bare NiSi(010), in the setting Pnma, whose b is the shortest axis, surface Ni atom (bonded to 5 Si, and to Ni of the adsorbate; 0.1 Å below the adsorbate-free surface's top heavy atom) beside reacted Ni(CO)4 (split into C3NiO3 (on Ni and Si) and CO (on Ni)), coverage 0.89 per nm² by r²SCAN+rVV10 (remark: the thin slab distorts; the surface is metastable, as it has a lower form; other products may be lower) -> distance from Ni to its nearest bonded Si neighbour 2.28 angstrom, largest bonded Ni–Si distance 2.65 angstrom, bond distance r(Ni–Ni) to the adsorbate 2.58 angstrom